Computed values

At the r2SCAN meta-GGA level, the Σ9 (114)[1-10] symmetric tilt grain boundary in rock-salt MgO (remark: not checked against measurements) shows a grain boundary energy of 2.398 J/m² and an excess volume per area of 1.32 Å. According to r2SCAN meta-GGA, the Σ33 (441)[1-10] symmetric tilt grain boundary in CsCl-type NiAl (remark: not checked against measurements) has a grain boundary energy of 1.355 J/m² and an excess volume per area of 0.28 Å. According to r2SCAN meta-GGA, the Σ11 (113)[1-10] symmetric tilt grain boundary in bcc Ta (remark: this method missed its lab check) has a grain boundary energy of 1.361 J/m² and an excess volume per area of 0.24 Å. At the RPBE level, the asymmetric 40.5° grain boundary (5 -14 3)/(-5 -13 6) (Σ23) in fcc Al (remark: not checked against measurements; sensitive to the k-points) shows a grain boundary energy of 0.57 J/m². According to r2SCAN meta-GGA, the Σ33 (441)[1-10] symmetric tilt grain boundary in bcc W (remark: this method missed its lab check) has a grain boundary energy of 2.606 J/m² and an excess volume per area of 0.29 Å. According to GGA-PBEsol, the (21-34) twin boundary in hcp Ti (remark: the same calculation in r2SCAN missed its lab check; the boundary is a wide layer) has a grain boundary energy of 0.719 J/m². At the RPBE level, the Σ19 (532)[1̄11] symmetric tilt grain boundary in fcc Cu (remark: the same calculation in r2SCAN missed its lab check) shows a grain boundary energy of 0.766 J/m². According to GGA-PBEsol, the Σ9 [11̄0] ATGB with (111) and (1̄1̄5) boundary planes in Ir (fcc) (remark: the same calculation in r2SCAN missed its lab check) has a grain boundary energy of 1.618 J/m². According to GGA-PBEsol, the Σ9 (114)[1-10] symmetric tilt grain boundary in fcc Au (remark: the same calculation in r2SCAN missed its lab check; a lower structure may exist; may depend on the cell's size) has a grain boundary energy of 0.370 J/m². According to r2SCAN meta-GGA, the Σ65 (740)[001] symmetric tilt grain boundary in fcc Rh (remark: this method missed its lab check) has a grain boundary energy of 1.596 J/m² and an excess volume per area of 0.35 Å. According to GGA-PBEsol, the Σ41 (443)[1-10] symmetric tilt grain boundary in CsCl-type IrAl (remark: not checked against measurements; may depend on the cell's size) has a grain boundary energy of 1.416 J/m². According to HSE06 hybrid DFT, the (100) twin grain boundary in monoclinic ZrO₂ (remark: not checked against measurements) has a grain boundary energy of 0.067 J/m².